Simulation summary

At the r²SCAN level, ZrNiPt2 (space group #123) shows a ρph(300 K) along the best-conducting direction (r2SCAN) of 12.12 μΩ-cm, a ρ_max/ρ_min over crystal directions in r2SCAN of 1.11, a ρph(77 K) from Ziman's formula with r2SCAN of 2.16 μΩ-cm, a temperature coefficient of the phonon-limited resistivity at room temperature in r2SCAN of 0.358 % per K, a r2SCAN Drude scattering time τ at room temperature of 62.7 fs and an intraband plasma energy at the r2SCAN level of 2.45 eV.